Simulation summary

When Mn₃Co₆Ga₂Si in I4/mmm, tetragonal (-0.5% biaxial strain in the (001) plane) is calculated with PBEsol, the lattice constant a is 3.937 Å, the lattice constant c is 17.00 Å, the density is 8.648 g/cm³, the mean distance to the nearest neighbour is 2.408 Å, the shortest distance from Ga to its first shell of neighbours is 2.436 Å and the longest distance from Ga to its first shell of neighbours is 2.454 Å. When HfZr₂TiN₄ in Imm2, orthorhombic is calculated with PBE, the energy of formation is -1.7 eV per atom. We ran PBE on Al₄NP₂As in R3m, rhombohedral (remark: without LO-TO splitting) and found that its top optical phonon is 663 cm⁻¹. When KAg3O2 in P-3m1 is calculated with revPBE, the hole mass (harmonic mean over directions) is 0.881 m_e. We ran PBE on TiMoN in Fdd2, orthorhombic (remark: doubtful: it includes the strain energy of another functional's geometry) and found that its energy relative to the Imma order is -1.546 meV/atom. When WNb in Pm-3m, cubic (at 4 GPa) is calculated with LDA (remark: without LO-TO splitting), the top optical phonon is 244 cm⁻¹. We ran PBE on ordered Ga₀.₅Al₀.₅N in P3m1, trigonal (+3.6% biaxial strain in the (0001) plane, other dimensions held) and found that its energy relative to the unstrained cell is 38.51 meV/atom and its mean in-plane stress, positive in tension is 14.42 GPa. We ran r²SCAN+rVV10 on Ca3AsBi in Pm-3m and found that its volume is 33 Å³ per atom. We ran r²SCAN+rVV10 on CsKY₂Cd₂N₄ in I-42m, tetragonal (+0.8% biaxial strain in the (001) plane) and found that its hole mass (harmonic mean over directions) is 2.005 m_e. We ran PBE on InGaScAlO₆ in Cm, monoclinic and found that its lattice constant a is 12.84 Å, its lattice constant b is 3.213 Å, its lattice constant c is 6.064 Å, its density is 4.833 g/cm³, its mean distance to the nearest neighbour is 1.922 Å and its β of the conventional cell is 104.5 °. We ran PBEsol on Ca₂TiGeO₆ in P4/mmm, tetragonal (remark: doubtful) and found that its hole mass (harmonic mean over directions) is 1.045 m_e. When Li₂TaVO₆ in R-3, rhombohedral (on the lattice of Li2TaAsO6) is calculated with r²SCANh, the calculated smallest direct gap is 2.504 eV. We ran PBE+U on Eu₂Pd₅Sn₄ in Cmce, orthorhombic and found that its largest spin moment on one atom is 6.750 μB. When LaYCo4P4 in C2/m is calculated with SevenNet-0 (machine-learned potential) (remark: without LO-TO splitting), the top optical phonon is 346 cm⁻¹. We ran MS2 on VGeO₄ in Cmmm, orthorhombic and found that its net moment is 0.2 μB per atom. We ran PBEsol on GdGaAl₂O₆ in Cm, monoclinic and found that its density is 5.552 g/cm³, its mean distance to the nearest neighbour is 1.860 Å, its lattice constant a is 13.82 Å, its lattice constant b is 3.001 Å, its lattice constant c is 5.712 Å and its β of the conventional cell is 107.9 °.